formula	system	theory	remark	result
(101)-oriented alpha-cristobalite SiO2 with a silanol number of 4.9 OH/nm2 (all single silanols)	reaction O-H* + TiF4 → O-TiF3* + HF (first ligand exchange), A_cell = 1.63 nm²	transition-state theory on rev-vdW-DF2//r2SCAN+rVV10	r2SCAN+rVV10 missed its lab check on barriers; the products lie above the transition state	log10 of the rate constant of crossing the barrier in s⁻¹ (from the adsorbed state, 300 °C) 6.4; log10 of the rate constant of crossing the barrier in s⁻¹ (from the adsorbed state, 400 °C) 7.2
bare (111)-oriented aluminum surface	O atom (bonded to H, and to 3 Al of the surface) of intact adsorbed OH, at a coverage of 0.91/nm²	PBEsol ΔSCF on r2SCAN+rVV10 geometries	not checked against measurements	core-level O 1s binding-energy shift (relative to O bonded to 2 H in gaseous H2O, after adding the adsorbate-free surface's work function) -2.66 eV
La-doped polar orthorhombic HfO2 (Pca2₁) with La on 12.5% of cation sites and charge-compensating vacancies on 3.12% of O sites	(111) film, 0% epitaxial strain, one Hf28La4O62 SQS supercell	r2SCAN+rVV10	-	effective coordination number of La 7.4; mean bond length of La 2.442 Å; effective coordination number of Hf 6.4; mean bond length of Hf 2.124 Å; effective coordination number of O 3.2; mean bond length of O 2.137 Å
low-density amorphous InGaZnO4 (4.75 g/cm³)	O atom (of those within 4 Å) whose 1s level changes most at an O vacancy (charge +2)	r2SCAN with half a core hole	such values missed their lab check; a learned potential made the glass; some sites include a lasting rearrangement of the glass	onset of the O K-edge absorption (where the cross-section reaches 0.25 Mb, with 1 eV broadening, calibrated to ZnO's measured peak, mean over 15 sites) 531.59 eV; onset of the O K-edge absorption (where the cross-section reaches 0.25 Mb, with 1 eV broadening, calibrated to ZnO's measured peak, lowest of 15 sites) 529.96 eV; onset of the O K-edge absorption (where the cross-section reaches 0.25 Mb, with 1 eV broadening, calibrated to ZnO's measured peak, highest of 15 sites) 532.50 eV; scatter (1σ) of the onset of the O K-edge absorption (over 15 sites) 0.70 eV; centroid of the O K-edge absorption (over 528 to 548 eV, with 1 eV broadening, calibrated to ZnO's measured peak, mean over 15 sites) 538.76 eV; centroid of the O K-edge absorption (over 528 to 548 eV, with 1 eV broadening, calibrated to ZnO's measured peak, lowest of 15 sites) 538.13 eV
dangling bond of N3≡Si• type near the Si3N4 interface with both polar faces of Al0.25Ga0.75N	5.1 Å into the amorphous Si3N4 from interface 2, the N face, (000-1), of Al0.25Ga0.75N against Si3N4, total charge 0, reaction: Si• + H2 → Si-H + H	r2SCAN + transition-state theory with a kT/h prefactor	one path at one site in one model; not checked against measurements	log10 of the zero-point-corrected forward rate per second (at 125 °C) 9.5; log10 of the zero-point-corrected forward rate per second (at 400 °C) 11.1
amorphous 4:2:3 indium-gallium-zinc oxide	O atom (bonded to 2 In and 1 Zn; 3.25 Å from the defect) at interstitial H (charge -1; as a hydroxyl; nearest metals Zn at 2.4 Å, Zn at 2.4 Å, Ga at 2.5 Å, Zn at 2.6 Å and Ga at 2.8 Å)	DFT-r2SCAN	not checked against measurements; a learned potential made the glass; it may ionize in a larger cell; metals trap two of the electrons, and in HSE06 such forms are almost never as stable as charge +1; without the cell's charged background, about 0.2 eV higher per unit of positive charge; with the core hole its sign may differ	initial-state O 1s binding-energy shift (relative to its element's mean in the defect-free film) -0.42 eV; initial-state O 1s binding-energy shift (relative to the same atom without the defect) 0.24 eV
3-atom W nanocluster on ML h-BN	minimum-energy configuration found, non-reacted with the surface	r2SCAN+rVV10	this method missed its lab check	binding energy per atom against isolated adatoms (positive if bound) 2.96 eV; energy to detach one atom as an isolated adatom 5.02 eV; energy per atom relative to the bulk metal 5.06 eV; binding energy per atom against free atoms (positive if bound) 3.29 eV
monoclinic HfO2	Ti(i) center, total magnetization (μB): 1 for q = +3, 0 for q = +2	DFT-r2SCAN	the spin is unsure; such values missed their lab check	relaxation energy (charge +3, from the geometry of charge +2) 0.84 eV; Huang Rhys factor (charge +3, from the geometry of charge +2) 25; effective phonon energy (charge +3, along the +3/+2 configuration coordinate) 26 meV; relaxation energy (charge +2, from the geometry of charge +3) 0.87 eV; Huang Rhys factor (charge +2, from the geometry of charge +3) 28; effective phonon energy (charge +2, along the +3/+2 configuration coordinate) 24 meV
ScF3(100) at its fivefold site	reaction Sc* + 3 F* + CH3OH(g) → Sc vacancy + ScF2(OCH3)(g) + HF(g) at a top Sc atom (originally bonded to 5 F), 1.62 nm² cell	ωB97M-V//r2SCAN+rVV10	r2SCAN+rVV10 missed its lab check on which materials etch; the vacancy's form may be peculiar to r2SCAN+rVV10	overall reaction energy per atom removed 5.93 eV
F/Si(100)-(2×1) with F-Si-Si-F dimers	etch step (*Si)2(*SiF)SiF + MeOH(g) → (*Si)2(*SiF)Si(OCH3) + HF(g) (MeOH replacing F), A_cell = 1.18 nm²	RPBE//r2SCAN+rVV10	not checked against measurements	adsorption energy before reaction (negative if bound) 0.07 eV; reaction energy (from the separated reactants to the separated products) 0.34 eV; reaction energy (from the separated reactants to the adsorbed products, before desorption) 0.21 eV; desorption energy of the gaseous product 0.13 eV
amorphous Si3N4 with 4.3 NH2 and 4.3 NH per nm²	reaction Ru(C6H6)(chd) → Ru(C6H6)* + chd (Ru(C6H6)(chd) = (benzene)(1,3-cyclohexadiene)ruthenium) at a full inhibitor layer of acetic acid (bound by AcOH + NH2* → C2H3O2* + NH3; 4.3 per nm²), less one molecule per cell,, 1.16 nm² cell	rev-vdW-DF2//r2SCAN+rVV10	not checked against measurements; its edge-sharing tetrahedra may be unusually reactive; one patch of a glass that a learned potential made; the slab has a lower form	reaction energy (from the separated reactants to the separated products) 1.94 eV
Gd/Ta co-substituted Pca2₁ HfO2 (Gd on 3.12% of cation sites, Ta on 3.12% of cation sites)	zero pressure, one Hf30GdTaO64 SQS	r2SCAN+rVV10	-	density 10.479 g/cm³; effective polar phonon frequency 308 cm-1